PBE run on rhombohedral K6Te5 (space group No. 148) finished: formation energy = -0.89 eV per atom
r²SCAN run on orthorhombic FeMn2Ca3Ge3 (space group No. 67) finished: formation energy = -0.52 eV per atom
PBE run on hexagonal Ta2Zr3Si3 (space group No. 193) finished: formation energy = -0.78 eV per atom
r2SCAN+rVV10 run on monoclinic ordered Rb0.2Li0.8Br (space group No. 4) finished: formation energy = -1.75 eV per atom
r2SCAN+rVV10 run on orthorhombic BiSrRb (space group No. 62) finished: formation energy = -0.88 eV per atom
r2SCAN+rVV10 run on tetragonal Mn2Mg2RbAs3 (space group No. 99) finished: formation energy = -0.66 eV per atom
r²SCAN run on tetragonal Pb2IrLuLa4 (space group No. 140) finished: formation energy = -0.71 eV per atom
r2SCAN+rVV10 run on orthorhombic Fe4TiCaP4 (space group No. 38) finished: formation energy = -0.64 eV per atom
r²SCAN run on tetragonal AgNaO (space group No. 138) finished: formation energy = -0.87 eV per atom
r2SCAN+U run on rhombohedral NaMnO2 (sodium manganese dioxide) (space group No. 148) finished: formation energy = -1.87 eV per atom
r²SCAN run on tetragonal InKGeTe4 (space group No. 82) finished: formation energy = -0.51 eV per atom
r²SCAN run on cubic NiCoTi2 (space group No. 225) finished: formation energy = -0.35 eV per atom
PBE run on rhombohedral BiLi6KO6 (space group No. 166) finished: formation energy = -1.69 eV per atom
r2SCAN+rVV10 run on tetragonal HgTl2SiTe4 (space group No. 121) finished: formation energy = -0.26 eV per atom
r2SCAN+rVV10 run on orthorhombic Ag2Cs2GeS4 (space group No. 70) finished: formation energy = -0.82 eV per atom
r²SCAN run on SrAg2O4 (space group Cmmm) finished: formation energy = -0.98 eV per atom
r²SCAN run on tetragonal AlLi3P2 (space group No. 122) finished: formation energy = -0.85 eV per atom
PBE run on tetragonal GdCs5O4 (space group No. 86) finished: formation energy = -1.57 eV per atom
r²SCAN run on tetragonal Ni2K3Cl2F5 (space group No. 139) finished: formation energy = -2.41 eV per atom
r²SCAN run on full-Heusler VFe2Si finished: formation energy = -0.36 eV per atom
r²SCAN run on tetragonal Al2Yb3O5F2 (space group No. 139) finished: formation energy = -3.39 eV per atom
r²SCAN run on orthorhombic VO (vanadium monoxide) (space group No. 63) finished: formation energy = -2.20 eV per atom; vs lab value: VO (face-centred cubic, Fm-3m): formation enthalpy -431.8 kJ/mol (298 K)
PBE run on orthorhombic Al7Y3Li4 (space group No. 71) finished: formation energy = -0.28 eV per atom
r²SCAN run on Zr8FeIr3 (space group C222) finished: formation energy = -0.55 eV per atom
r2SCAN+D4 run on monoclinic BiOSe (space group No. 12) finished: formation energy = -0.87 eV per atom
r2SCAN+U run on monoclinic CrC2O4 (space group No. 12) finished: formation energy = -1.41 eV per atom
r2SCAN+rVV10 run on monoclinic CsPS3 (space group No. 9) finished: formation energy = -0.81 eV per atom
r²SCAN run on orthorhombic RuSc2La4Si3 (space group No. 71), spin-unpolarized finished: formation energy = -0.59 eV per atom
r2SCAN+U run on monoclinic CrGeO4 (space group No. 8) finished: formation energy = -1.97 eV per atom
r²SCAN run on orthorhombic CoScSi (space group No. 62) finished: formation energy = -0.78 eV per atom
r²SCAN run on orthorhombic Re4LaSi2 (space group No. 65) finished: formation energy = -0.47 eV per atom
r2SCAN+rVV10 run on GdO(OH) (space group Pca21) finished: formation energy = -2.82 eV per atom